Computed values

compound	space group	case	functional	remark	surface energy [J/m2]
(1 0 0) tetragonal CeTiGe surface	#129	4.0 Å slab	DFT (PBEsol)	-	1.55
(0 0 1) monoclinic Mg6Pt5Ag surface	#10	20.5 Å slab	BLYP	doubtful: it includes the strain energy of another functional's geometry	0.85
Rh2ZnGe	P4/mmm	(110) surface, 6.4 Å film	SevenNet-l3i5 (machine-learned potential)	-	0.96
(10-10) hexagonal ZrTi5 surface	#189	13.3 Å slab	r2SCAN meta-GGA	-	2.12